Simulation summary

trigonal Al$_6$Ta$_{10}$B (#162); DFT-r2SCAN; optical absorption per unit volume of a small spherical particle in water between 400 and 700 nm 13 μm²/μm³; optical absorption per unit volume of a small spherical particle in water between 700 and 1350 nm 4.4 μm²/μm³
rhombohedral Pt$_3$La$_3$Ca (#148); DFT-r2SCAN; optical absorption per unit volume of a small spherical particle in water between 400 and 700 nm 21 μm²/μm³; optical absorption per unit volume of a small spherical particle in water between 700 and 1350 nm 8.0 μm²/μm³
CaCoP (P213); DFT-r2SCAN; optical absorption per unit volume of a small spherical particle in water between 400 and 700 nm 28 μm²/μm³; optical absorption per unit volume of a small spherical particle in water between 700 and 1350 nm 6.1 μm²/μm³
rhombohedral Ti$_8$C$_5$O$_3$ (#166); DFT-r2SCAN; optical absorption per unit volume of a small spherical particle in water between 400 and 700 nm 21 μm²/μm³; optical absorption per unit volume of a small spherical particle in water between 700 and 1350 nm 8.4 μm²/μm³